Calculated properties

## TaNb₄CN₄ [I4mm]
HSE results
electronic density of states near the Fermi level (within about 0.2 eV): 0.326 states/eV per atom